Sn3Si4Ge7 (R3m), R3m order with 14% unlike pairs
functional: PBEsol
E − E(R3m order, 29% unlike pairs): -0.467 meV atom⁻¹